Computed values

We ran PBE0-D3(BJ)//ωB97X-D3(BJ) on gaseous LaBr (name: lanthanum monobromide) (remark: not checked against measurements) and found that its vertical detachment energy of the anion is 1.02 eV.
When C2 on the (0001) surface of ruthenium precovered with 11.8 fluorine atoms per nm² (cell cross-section 1.02 nm^2) is calculated with rev-vdW-DF2 (remark: this method missed its lab check on clean surfaces; the layer rearranges into a higher form than its reference, and a lower one may exist), the formation energy ΔE_f with respect to gaseous CH4 and H2 is 5.14 eV and the adsorption energy relative to that on the clean surface (positive = destabilized) is 2.20 eV.
We ran r²SCAN+rVV10 on O on S's site beside a vacancy of S across the layer in free-standing monolayer 2H-MoS2 (remark: such values missed their lab check) and found that its (+1/0) CTL above the VBM is -0.13 eV, its (+1/0) CTL below the CBM is 1.90 eV, its position of the +1/0 defect transition level relative to E_vac is -6.29 eV, its (0/-1) CTL above the VBM is 1.58 eV, its (0/-1) CTL below the CBM is 0.19 eV and its position of the 0/-1 defect transition level relative to E_vac is -4.58 eV.
When the first transition state in the aqueous cleavage of the B-O bond of B(OH)2-OSi(OH)3 (a cluster model of borosilicate glass) by OH⁻ with N(CH3)4⁺ (3 further explicit waters, etchant at 1 mol/L, its parts already together, associative path; at this point: B-O forms and H transfer) is calculated with B3LYP-D4/C-PCM, the r(B–O_leaving) is 1.402 angstrom, the magnitude of the imaginary vibrational frequency is 240 cm⁻¹, the interatomic distance r(B-O) for the developing bond is 1.923 angstrom and the ∠(forming bond, bond to LG) is 99 deg.
We ran r2SCAN on Ca on Al's site in alpha-Al2O3 (R-3c) (net spin 3 μB at charge +2 and 2 μB at charge +1) (remark: the spin is unsure; one charge would lose its carrier to a band; such values missed their lab check) and found that its effective vibrational quantum ħΩ at charge +2 along the generalized coordinate Q between charge states +2 and +1 is 38 meV, its E(q = +1, R_eq of q = +2) − E(q = +1, R_eq of q = +1) is 0.58 eV, its Huang–Rhys factor for lattice relaxation after the charge-state change +2 → +1, evaluated in charge state +1 is 6.9, its effective vibrational quantum ħΩ at charge +1 along the generalized coordinate Q between charge states +2 and +1 is 56 meV and its PL FWHM (0 K, electron capture, initial charge +2) is 0.50 eV.
When an isolated [110] wire in vacuum, 1.21 nm in diameter, of TiN (Fm-3m, #225) (wire stoichiometry Ti18N18, 36 atoms in the 1D unit cell, temperature 300 K, axial current flow) is calculated with RPBE on rescaled r²SCAN geometries (remark: not checked against measurements; very sensitive to the Fermi level), the G_ball is 3.37 G₀, the ballistic conductance normalised to cross-sectional area is 0.224 ×10¹⁵ S/m², the Sharvin conductance per unit area relative to the bulk value is 0.183, the bulk-normalized conductivity (CRTA, same τ as bulk) is 0.0752 and the proportion of the ballistic conductance G_bal in the spin channel with the higher transmission is 50 %.
When the aqueous-phase oxidation of SiH2(GeH3)-GeH3 (a cluster representing SiGe) at the Si-Ge bond by the ClO⁻ ion (stepwise oxidation mechanism, 3 additional explicit waters, etchant concentration 1 mol/L) is calculated with LC-ωPBE-D3(BJ)/SMD//B3LYP-D4 (remark: this method missed its lab check; ωB97M-V's barriers for Ge and SiGe are far above those from measured etch rates), the ΔG‡(25 °C, largest rise from reactants or any earlier minimum) is 85.2 kJ/mol and the base-10 logarithm of the per-bond Eyring rate in s⁻¹ at 25 °C and an etchant concentration of 1 mol L⁻¹ is -2.1.
We ran transition-state theory on r²SCAN+rVV10 (no better than guessing on published processes) on the initial uptake of MoCl5 after the inhibitor 1-hexyne (100 Pa; a full layer wherever it stays) on clean Mo(110) vs. a-Si3N4 bearing 4.3 NH2/nm² and 4.3 NH/nm² (precursor supplied at 10 Pa) (remark: this method missed its lab check on sticking probabilities; first steps on ideal surfaces, not a film's selectivity; one patch of a glass that a learned potential made; the slab has a lower form; this approach missed its lab check on selectivity; uptake on Mo(110) may be too low; uptake on Si3N4 may be too high) and found that its lg of the substrate-to-substrate uptake rate ratio, Mo(110) divided by Si3N4, T = 250 °C is -25.8, its lg of the substrate-to-substrate uptake rate ratio, Mo(110) divided by Si3N4, T = 400 °C is -21.1 and its lg of the substrate-to-substrate uptake rate ratio, Mo(110) divided by Si3N4, T = 550 °C is -17.7.